Within PBEsol on rescaled r2SCAN geometries, a free-standing 1.03 nm diameter [2-1-10] nanowire of Ti (P63/mmc) (14 atoms per repeat) (remark: this method missed its lab check on elements' work functions) is found to have a workfunction ϕ of 3.80 eV.
Within PBEsol ΔSCF on r2SCAN+rVV10 geometries, an I atom (bonded to Hf, and to Ge of the surface; I-Hf 2.86 Å, I-surface Ge 2.92 Å; one of 2 alike) of intact adsorbed HfI4 on bare Ge(100), with buckled dimers (p(2×2)) (coverage 0.78 per nm²) (remark: its lab check passed, but had no case like this) is found to have an E_B(I 3d5/2) (adsorbate-free surface E_vac = 0, calibrated to one experimental line) of 624.70 eV.
Within PBEsol on r2SCAN geometries, a Fe(i) center in tungsten monocarbide (P-6m2) (remark: not checked against measurements) is found to have a Fe defect formation energy (reference: elemental bulk Fe) of 5.94 eV.
Within r2SCAN meta-GGA, a Zn atom (neighbours O at 1.95, 1.96, 2.00 and 2.05 Å; nearest metal Zn at 3.04 Å) in non-crystalline Ga-Zn oxide of metal composition Ga:Zn = 1:1 (defect-free, melt-quenched sample 5) (remark: not checked against measurements; a learned potential made the glass) is found to have an initial-state Zn 1s core-level binding energy shift relative to the Zn average in the defect-free film of -0.15 eV.
Within PBE0-D3(BJ)//ωB97X-D3(BJ), a ligand-exchange intermediate for InH(CH3)2(g) + BH3(g) → InH2(CH3)(g) + BH2CH3(g) (total spin 0, having both the existing and the new bonds) (remark: not checked against measurements) is found to have a H − H(separated reactants) at 298 K of -128.2 kJ/mol.
Within ωB97X-D3(BJ), the transition state for the gas-phase protolysis reaction AlF2I + HI → AlFI2 + HF (singlet PES) is found to have a modulus of the imaginary frequency ω‡ of 784 cm^-1 and a Hirshfeld fragment charge (first reactant) of -0.16 e.
CH2CCH adsorbed on Rh(100) was studied in optB88-vdW//rev-vdW-DF2 (remark: the same calculation in rev-vdW-DF2 missed its lab check), where its energy of formation from CH4(g) and H2(g) equals 2.15 eV.
Within r2SCAN meta-GGA, an O atom (bonded to 2 In, 1 Ga and 1 Zn; 2.81 Å from the defect) at an O vacancy with one H 3.6 Å away (charge -1; as H on metal; the missing O was bonded to 1 In, 2 Ga and 1 Zn; the metals nearest to the vacant site are Ga at 1.3 Å, In at 1.7 Å, Zn at 2.7 Å, Ga at 3.1 Å and Zn at 3.3 Å) in amorphous phase of In-Ga-Zn-O with 2:1:3 cation stoichiometry (remark: such values missed their lab check; a learned potential made the glass; metals trap two of the electrons, and in HSE06 such forms are almost never as stable as charge +1) is found to have an oxygen-17 quadrupolar coupling C_Q of 2.56 MHz and an EFG tensor asymmetry of 0.66.
Within PBEsol + Kubo-Greenwood, randomly placed Zr atoms on W sites in wolfram (Im-3m) (c = 12.0/100 per lattice site, no phonons, direction-averaged) (remark: spin-orbit coupling, which is left out, would probably raise it) is found to have a ρ_res of 16.3 micro-ohm cm and a residual resistivity per unit defect concentration of 1.4 μΩ cm per % of sites.
Within r2SCAN meta-GGA, an O atom (bonded to 1 In and 3 Zn; 4.00 Å from the defect) at an O vacancy holding two H (charge 0; as two H on metals; the missing O was bonded to 1 In and 3 Zn; nearest metals Zn at 1.9 Å, Zn at 2.0 Å, In at 2.1 Å, Zn at 2.7 Å and Zn at 2.9 Å) in amorphous In-Zn oxide (In:Zn = 1:2) (remark: not checked against measurements; a learned potential made the glass; with the core hole its sign may differ) is found to have an initial-state O 1s core-level binding energy shift relative to the O average in the defect-free film of -0.08 eV and an initial-state ΔBE(O 1s) vs. the same atom without the defect of -0.04 eV.
The reaction Co(CH3CN)* + 2 Cl* → CoCl2(CH3CN)(g) at the added Co atom (originally bonded to 4 Cl) on CoCl2(10-14) with one added CoCl2 unit (1.49 nm² cell) was studied in rev-vdW-DF2//r2SCAN+rVV10 (remark: not checked against measurements), where its etch product desorption energy equals 1.76 eV.
Within r2SCAN+rVV10, an O vacancy adjacent to the Si(001)/SiO2 interface in model 3 (5.7 Å into the amorphous SiO2 from interface 1, total charge 0, reaction: Si-Si + NH3 → Si-NH2 + H-Si) (remark: one path at one site in one model; an end point may not be fully relaxed; may include a change elsewhere in the stack; the path dips below its start; not checked against measurements) is found to have an energy of the final state relative to the initial state of -1.07 eV.
BAs:Ge (F-43m, [Ge] = 1.1×10²¹ cm⁻³, 3.12% of the As sublattice) (neutral dopants in a periodic supercell, undoped r2SCAN lattice parameters, without SOC) was studied in HSE06 on r2SCAN geometries (remark: not checked against measurements), where its band velocity renormalization v/v_undoped at the Fermi surface (corrected for Brillouin-zone folding) equals 1, its unfolded spectral weight at the Fermi level equals 94 %, its germanium admixture in the band at the Fermi energy equals 5.0 % and its projection of the pristine host band onto the atom the dopant replaces, at the Fermi surface equals 1.7 %.
Within r2SCAN meta-GGA, layered hexagonal (held flat) ZnO with Li on 8.33% of the cation sites and Sc on 8.33% of the cation sites (stress-free, one quasi-random Zn40Li4Sc4O48 cell) (remark: not checked against measurements) is found to have a cell length a of 3.430 Å and a c of 4.468 Å.
An Ir(Zr) center in monoclinic zirconium(IV) oxide (P2_1/c) (charge 0, spin 1/2, about C1 symmetry, nucleus: Zr with 7 O at 2.06 to 2.32 Å, 3.36 Å from the atom with the most spin) was studied in HSE06 hybrid DFT (remark: hardly checked against measurements for such a metal; the isotropic part is numerically unsure by about 3 MHz; the isotropic part lacks core polarization), where its zirconium-91 principal hyperfine coupling (smallest in magnitude) equals -9.51 MHz, its intermediate-magnitude principal value of the ⁹¹Zr hyperfine tensor equals -9.85 MHz and its largest-magnitude principal value of the ⁹¹Zr hyperfine tensor equals -12.8 MHz.
Ar trapped at a vacancy in Ta (Im-3m) was studied in r2SCAN meta-GGA (remark: not checked against measurements), where its log10 of the vacancy-to-host-atom ratio at which half of the argon is trapped at 100 °C equals -60.6, its log10 of the vacancy-to-host-atom ratio at which half of the argon is trapped at 400 °C equals -34.1 and its log10 of the vacancy-to-host-atom ratio at which half of the argon is trapped at 800 °C equals -21.8.
Within r2SCAN+rVV10, BF3 adsorbed on a bare GaAs(110) slab (molecular adsorption, coverage 0.74 nm⁻²) is found to have a shortest bond length between an B atom of the adsorbate and an As atom of the surface of 2.32 Å and a largest adsorption-induced change in B-F bond length of 0.071 Å.
a shorted capacitor of polar (Pca21) Hf0.5Zr0.5O2 (001) between Si-ended CoSi2(001) electrodes (8 cation planes thick, ordered alloy, fluorite-type CoSi2 strained to fit the film, abrupt single-domain model, polarization counted from cubic fluorite, with 1/2 O added for each outermost cation at its top interface, polarized toward the top interface) was studied in PBEsol on r2SCAN+rVV10 geometries (remark: not checked against measurements; the electrode is strained by up to 5.1%), where its out-of-plane electric field E_film (negative if opposed to the polarization P) equals -1.9 MV/cm.
a shorted capacitor of monoclinic (P21/c) ZrO2 (001) between N-ended TiN(111) electrodes (8 cation planes thick, clamped to the polar phase's lattice, twofold axis a along the polar phase's long axis, rock-salt TiN strained to fit the film, abrupt single-domain model, planes counted from an interface, mean of both sides) was studied in r2SCAN+rVV10 (remark: not checked against measurements; the film didn't stay uniform, so its phase and any polarization are only the starting ones; an electrode reconstructed), where its layer-resolved density of states at E_F for cation layer 1 equals 0.0060 per eV per cation, its layer-resolved density of states at E_F for cation layer 2 equals 0.0001465 per eV per cation, its layer-resolved density of states at E_F for cation layer 3 equals 9.4e-06 per eV per cation and its layer-resolved density of states at E_F for cation layer 4 equals 6e-07 per eV per cation.
The band of the symmetric Mo-Cl stretch of Cl bonded to Mo (mixed with the skeletal bend at Mo bonded to two Cl and three O; torsion of OH bonded to Si; one mode per cell) at the reacting site after the step O-MoOCl3* + H2O → O-MoOCl2(OH)* + HCl (earlier: MoOCl4 binds at O-H and loses Cl as HCl) on SiO2(101) (α-cristobalite, 4.9 single silanols/nm²) (in-plane cell area of 1.6 nm²) was studied in rev-vdW-DF2 (remark: not checked against measurements; the product may have lower forms; less sure, as it couples to atoms that were held), where its IR intensity per cell with the field normal to the surface equals 0.7 km/mol.
Within RPBE, the C(i)-v(Ca) associate in calcium monosilicide (Cmcm) (remark: not checked against measurements; only metastable, as the same atoms are lower as a pair) is found to have an E_f − E_f,min for C sites, Ca-rich limit bounded by zero native defect formation energy of 3.56 eV, an E_f − E_f,min for C sites, Si-rich limit bounded by zero native defect formation energy of 0.60 eV and a formation energy relative to the most stable C site, at the midpoint of the chemical potential range of 1.72 eV.
An In atom (bonded to 6 O; 2.71 Å from the defect) at interstitial H (charge -1; as a hydroxyl; nearest metals In at 2.5 Å, In at 2.7 Å, In at 2.7 Å, In at 2.7 Å and In at 2.8 Å) in amorphous In-Ga oxide (In:Ga = 2:1) was studied in LAK on r2SCAN geometries (remark: such values missed their lab check, which had only other elements; a learned potential made the glass; metals trap two of the electrons, and in HSE06 such forms are almost never as stable as charge +1; includes a lasting rearrangement of the glass), where its ¹¹⁵In NQCC (C_Q) equals -175 MHz.
Within r2SCAN-D4/SMD//B3LYP-D4, the formation of HCl and SiH(OH)2(OGeH3) from HOCl and SiH(OH)2(GeH3) in aqueous solution (purely implicit solvation in pure water, undissociated molecules at 1 M) (remark: checked against only a few measurements) is found to have a free-energy change ΔG from reactants to products at 25 °C of -384.4 kJ/mol.
Within DD-r2SCAN, the N(O)-Zn(Ga) associate in indium gallium zinc oxide (P2/m) (ordered-cation cell, O site, neighbours 2 Ga + 2 Zn, d_avg = 1.99 Å, M = 2 μB (q = +2), M = 1 μB (q = +1), metastable at q = +2) (remark: one charge is never the lowest (negative U); from an extrapolated curve; such barriers missed their lab check, and real ones can be far lower) is found to have a hole capture barrier E_b (classical, CCD, initial charge state q = +1) of 0.04 eV.
An O atom (bonded to 2 In and 1 Ga; 3.10 Å from the defect) at an O vacancy holding two H (charge +2; as one H on metal and a hydroxyl; the missing O was bonded to 3 In and 1 Ga; nearest metals In at 2.0 Å, In at 2.2 Å, Ga at 2.4 Å, In at 2.8 Å and In at 3.8 Å) in non-crystalline In-Ga oxide of metal composition In:Ga = 1:1 was studied in HSE06 on r2SCAN geometries (remark: such values missed their lab check; a learned potential made the glass), where its oxygen-17 quadrupolar coupling C_Q equals 4.86 MHz.
An O(i) center in ferroelectric orthorhombic hafnium(IV) oxide (total spin moment of 0 μB in the +2 charge state and 1 μB in the +1 charge state, with a metastable structure in the +2 charge state) was studied in DD-r2SCAN (remark: a lower electronic state was found; one charge is never the lowest (negative U); one vibration describes it poorly; such barriers missed their lab check, and real ones can be far lower), where its hole capture barrier E_b (classical, CCD, initial charge state q = +1) equals 0.42 eV.
zb-GaN:Ca,Nb with Ca on 16.7% and Nb on 8.33% of cation sites (cell and ions relaxed to zero stress, single Ga36Ca8Nb4N48 SQS cell) was studied in r2SCAN meta-GGA (remark: not checked against measurements), where its cell length a equals 4.651 Å.
the reaction Si2H6* → 2 SiH3* on Si-terminated tetragonal MoSi2(112) precovered with 2.4 (CH3)3CN per nm² (1.65 nm² cell) was studied in RPBE//rev-vdW-DF2 (remark: the clean surface's cell may differ in width), where its ΔΔE_TS (covered − clean, each vs. gas phase) equals 1.50 eV.
A Cd(Sn) center in cassiterite (tin(IV) oxide) (global-minimum configuration found for each charge state) was studied in r2SCAN meta-GGA (remark: not checked against measurements), where its relaxation volume in charge state 0 equals 4.1 Å³.
The reaction GeH3SiH3(g) → GeH3* + SiH3* (dissociative adsorption) at neighbouring atoms of two dimers in one row (bare Si and bare Si) on otherwise H-terminated Si(001)-(2×1) (A = 2.36 nm² per surface cell) was studied in r2SCAN+rVV10 (remark: this method missed its lab check on barriers), where its activation energy from the adsorbed state equals 0.24 eV, its ΔE_TS with reactants at infinite separation as reference equals -0.18 eV and its overall kinetic barrier (largest cumulative energy climb between any state and a later one) equals 0.24 eV.
RuCl2(CO)3 adsorbed on Ru/Si-terminated CsCl-type RuSi(110) precovered with 6.2 CH3 per nm² (in-plane cell area 0.97 nm²) was studied in RPBE//rev-vdW-DF2 (remark: the same calculation in rev-vdW-DF2 missed its lab check on clean surfaces; the surface itself rearranges; the layer rearranges into a higher form than its reference, and a lower one may exist; an adsorbed state may be short-lived), where its binding energy to the surface (negative if bound) equals 1.74 eV and its ΔE_ads relative to the clean surface (positive = weaker adsorption) equals 2.91 eV.
the gas-phase dissociative electron attachment e⁻ + Nb(NtBu)Br → Nb(NtBu) + Br⁻ was studied in CCSD(T)//ωB97X-D3(BJ) (remark: not checked against measurements; some of this molecule's thresholds have a large triples correction), where its thermochemical onset at 0 K equals 0.86 eV.